Simulation summary

Experimentally, PbF2 (Fm-3m) has a zone-centre TO phonon of 102 cm⁻¹ (fluorite, infrared-active F1u mode).
Q: What does DFT-PBEsol give for PbF2 (Fm-3m)?
A: The Γ-point TO mode frequency is 109 cm⁻¹.

Q: What does DFT-PBE give for β-Bi2Mo2O9 (remark: the highest polar mode's)?
A: The Γ-point TO mode frequency is 898 cm⁻¹.

In experiments on Mg2Si (Fm-3m), the zone-centre TO phonon is 278 cm⁻¹ (infrared absorption maximum).
Task: estimate the RPBE result for cubic Mg2Si.
Answer: Γ-point TO mode frequency 265 cm⁻¹

Measurements on KI (Fm-3m) find a zone-centre TO phonon of 103 cm⁻¹ (far-infrared spectroscopy).
Task: estimate the DFT-HSE06 result for NaCl-type KI.
Answer: Γ-point TO mode frequency 90.6 cm⁻¹

Q: What does DFT-PBE give for anti-ReO3 Cu3N (remark: the highest polar mode's)?
A: The Γ-point TO mode frequency is 626 cm⁻¹.

As measured, C (Fd-3m) has a zone-centre TO phonon of 1332 cm⁻¹ (diamond, 12C isotope, Raman) and a zone-centre LO phonon of 1330 cm⁻¹ (diamond).
Task: estimate the OFR2 result for C (Fd-3m).
Answer: Γ-point TO mode frequency 1298 cm⁻¹ and ω_LO(q → 0) 1298 cm⁻¹

Task: estimate the DFT-HSE06 result for scheelite SrWO4 (remark: the highest polar mode's).
Answer: Γ-point TO mode frequency 818 cm⁻¹

Experiment gives SrF2 (Fm-3m) a zone-centre TO phonon of 219 cm⁻¹ (infrared absorption maximum).
Q: What does revPBE+D3 give for cubic SrF2?
A: The Γ-point TO mode frequency is 196 cm⁻¹.

Q: What does HSE06+D3 give for chalcopyrite ZnSnP2 (remark: the highest polar mode's)?
A: The Γ-point TO mode frequency is 379 cm⁻¹.

As measured, CdTe (F-43m) has a zone-centre TO phonon of 140.7 cm⁻¹ (300 K).
Q: What does r2SCAN0 give for CdTe?
A: The Γ-point TO mode frequency is 138 cm⁻¹.

Experiment gives EuS (Fm-3m) a zone-centre TO phonon of 178 cm⁻¹ (300 K).
Q: What does AM05 give for rock-salt EuS (Fm-3m)?
A: The Γ-point TO mode frequency is 216 cm⁻¹.

In the lab, CaSe (Fm-3m) shows a zone-centre TO phonon of 168 cm⁻¹.
Task: estimate the vdW-DF2 result for rock-salt CaSe.
Answer: Γ-point TO mode frequency 162 cm⁻¹

Experiment gives GaAs (F-43m) a zone-centre TO phonon of 269 cm⁻¹ (zincblende, 300 K, high-resistivity, oscillator fit to infrared data).
Q: What does revTPSS give for GaAs?
A: The Γ-point TO mode frequency is 259 cm⁻¹.

As measured, InAs (F-43m) has a zone-centre TO phonon of 210 cm⁻¹ (infrared reflection band edges).
Task: estimate the HSE06+D3 result for zinc-blende InAs (F-43m).
Answer: Γ-point TO mode frequency 225 cm⁻¹

Q: What does PBE+D3 give for YVO4 (I41/amd, No. 141) (remark: the highest polar mode's)?
A: The Γ-point TO mode frequency is 804 cm⁻¹.

Experiment gives AlN (F-43m) a zone-centre TO phonon of 655 cm⁻¹ (zincblende).
Q: What does revTPSS give for zinc-blende AlN?
A: The Γ-point TO mode frequency is 645 cm⁻¹.

Task: estimate the DFT-r2SCAN result for rock-salt CrN.
Answer: Γ-point TO mode frequency 382 cm⁻¹

Q: What does PBE+D3 give for chalcopyrite CdSiP2 (remark: the highest polar mode's)?
A: The Γ-point TO mode frequency is 484 cm⁻¹.

In experiments on BN (F-43m), the zone-centre TO phonon is 32 THz (zincblende, IR absorption).
Task: estimate the r2SCANh result for BN (F-43m).
Answer: Γ-point TO mode frequency 1061 cm⁻¹

Task: estimate the HSE06+D3 result for chalcopyrite CuInS2 (I-42d) (remark: the highest polar mode's).
Answer: Γ-point TO mode frequency 342 cm⁻¹

Task: estimate the r2SCAN+D4 result for SbSeI (Pnma, No. 62) (remark: the highest polar mode's).
Answer: Γ-point TO mode frequency 221 cm⁻¹

Task: estimate the r2SCAN0 result for KPb2Cl5 (P21/c, No. 14) (remark: it relaxed far from the starting structure; the highest polar mode's).
Answer: Γ-point TO mode frequency 220 cm⁻¹

Experimentally, YbTe (Fm-3m) has a zone-centre TO phonon of 98 cm⁻¹ (IR).
Q: What does optB88-vdW give for YbTe (Fm-3m)?
A: The Γ-point TO mode frequency is 115 cm⁻¹.

Experimentally, CsCl (Pm-3m) has a zone-centre TO phonon of 100 cm⁻¹ (CsCl type, infrared absorption).
Task: estimate the r2SCAN+rVV10 result for α-CsCl.
Answer: Γ-point TO mode frequency 107 cm⁻¹